[harmonic transition-state theory on RPBE//rev-vdW-DF2] dissociation of adsorbed CH2C(C)O into adsorbed CHC(C)O and H on Mo(321): base-10 logarithm of the forward reaction rate constant in s⁻¹ at 200 °C = 6.8, base-10 logarithm of the forward reaction rate constant in s⁻¹ at 300 °C = 7.9, base-10 logarithm of the forward reaction rate constant in s⁻¹ at 400 °C = 8.7, log10 of the reverse rate coefficient in s⁻¹ per surface site at 300 °C, for unit coverages of the reacting species = 4.1
[harmonic transition-state theory on rev-vdW-DF2] the reaction SiF(CH3)2* → Si(CH3)2* + F* on Ir(111) (remark: this method missed its lab check on barriers): base-10 logarithm of the forward reaction rate constant in s⁻¹ at 200 °C = -0.2, base-10 logarithm of the forward reaction rate constant in s⁻¹ at 300 °C = 2.1, base-10 logarithm of the forward reaction rate constant in s⁻¹ at 400 °C = 3.7, log10 of the reverse rate coefficient in s⁻¹ per surface site at 300 °C, for unit coverages of the reacting species = 10.3
[harmonic transition-state theory on rev-vdW-DF2] the reaction Ta((CH3)3CN)(N(CH3)2)(NH2)* → Ta((CH3)3CN)(N(CH3)2)(NH)* + H* on N-terminated ε-TaN(10-11) (remark: this method missed its lab check on barriers): base-10 logarithm of the forward reaction rate constant in s⁻¹ at 200 °C = 5.3, base-10 logarithm of the forward reaction rate constant in s⁻¹ at 300 °C = 6.7, base-10 logarithm of the forward reaction rate constant in s⁻¹ at 400 °C = 7.7, log10 of the reverse rate coefficient in s⁻¹ per surface site at 300 °C, for unit coverages of the reacting species = -3.7
[harmonic transition-state theory on RPBE//rev-vdW-DF2] the reaction SiBr3N(CH3)2* → SiBr2N(CH3)2* + Br* on Si-terminated C54-TiSi2(111) (remark: the reactant is unbound in this method, so this means little): base-10 logarithm of the forward reaction rate constant in s⁻¹ at 200 °C = 5.5, base-10 logarithm of the forward reaction rate constant in s⁻¹ at 300 °C = 6.8, base-10 logarithm of the forward reaction rate constant in s⁻¹ at 400 °C = 7.7